{"compound": "H|Ge3|H at +2.8% strain with 4×10¹² electrons per cm²", "method": "VASP (PBE, rigid bands)", "Stark shift of Eg [meV]": -16, "VG [V]": 0.638}
{"compound": "Ir3BaB2", "space_group": "P6/mmm", "method": "DFT-r2SCAN", "atomic volume [Å³/atom]": 14.3}
{"compound": "LiRb4SiO4", "space_group": "I-4", "method": "DFT-PBE", "formation enthalpy [eV/atom]": -1.79}
{"compound": "Ba2Sb2O5", "space_group": "P21/c", "method": "r2SCAN+rVV10", "density ρ [g/cm3]": 6.29, "energy relative to competing phases [meV/atom]": 28, "cohesive energy [eV/atom]": 4.99}
{"compound": "ZnTe:As ([As] = 10^19.5 cm⁻³, growth temperature 750 °C, anion share 0.35)", "method": "VASP (PBEsol)", "log₁₀ of the hole density in cm⁻³": 19.50, "acceptor binding energy [eV]": 0.0447, "common logarithm of the compensating charge per cubic centimetre": 13.07, "dopant supersaturation [eV]": -0.273}
{"compound": "RhCaSi (100)", "space_group": "P21/c", "method": "DFT-r2SCAN", "vacuum work function [eV]": 2.69}
{"compound": "HfV2Ga4", "space_group": "I4/mmm", "method": "DFT-r2SCAN", "shear modulus of elasticity [GPa]": 97, "E [GPa]": 238}
{"compound": "CsLiF2", "space_group": "C2/c", "method": "DFT-r2SCAN", "density ρ [g/cm3]": 4.17, "energy relative to competing phases [meV/atom]": -5, "cohesive energy [eV/atom]": 4.02}
{"compound": "IrPTe", "space_group": "Pca21", "method": "HSE06+D3", "formation enthalpy [eV/atom]": -0.77}
{"compound": "CsAs4O6I", "space_group": "P6/mmm", "method": "optB86b-vdW", "density ρ [g/cm3]": 4.57, "energy relative to competing phases [meV/atom]": -47}
{"compound": "ThLaN2", "space_group": "I41/amd", "method": "DFT-r2SCAN", "atomic volume [Å³/atom]": 17.9}
{"compound": "1T-SiS2", "method": "DD-r2SCANH", "calculated energy band gap [eV]": 2.72}